Simulation summary

Compound	Symmetry	System	Theory	Remark	Result
TaNbCAs	P-6m2	bismuth on the arsenic site (next to 6 Nb), 1 of 8 replaced	r²SCAN+rVV10	-	substitution energy 2.50 eV
In$_{7}$AlAs$_{3}$Sb$_{5}$	P3m1	tin on the aluminum site, 1 of 4 replaced	r2SCAN	doubtful: the moment doesn't fit the electron count, so bands are partly filled on this k-mesh	total spin moment m$_{s}$ of the cell 0.651 Bohr magnetons; maximum spin magnetic moment on a single atom 0.109 Bohr magnetons